DFT results

1. methylated amorphous SiO2 (a model of SiOCH), with 2.8 Si-CH3 and 1.4 OH per nm², reaction toluidine → C7H8N* + H* (by N-H scission, opening one of the surface's Si-O bonds; toluidine = p-toluidine), 1.45 nm² cell, gas at 10 Pa: transition-state theory on ωB97M-V//r²SCAN+rVV10 (remark: r2SCAN+rVV10 missed its lab check on sticking probabilities; one patch of a glass that a learned potential made; the slab may have a lower form; with estimated vibrations) log10 k_fwd (k_fwd in s⁻¹, adsorbed reactant) at 250 °C -5.5
2. a-Si3N4 slab terminated by NH2 (4.3 nm⁻²) and NH (4.3 nm⁻²), reaction [C4H11N]* + MoCl5 → [C4H11N]·MoCl5 at a full inhibitor layer of butylamine (bound by BuNH2 → C4H11N*; 1.7 per nm²), less one molecule per cell,, 1.16 nm² cell, gas at 10 Pa: transition-state theory on optB88-vdW//r²SCAN+rVV10 (remark: not checked against measurements; its edge-sharing tetrahedra may be unusually reactive; one patch of a glass that a learned potential made; the slab has a lower form; with estimated vibrations) log10 k_fwd (k_fwd in s⁻¹, adsorbed reactant) at 400 °C -2.7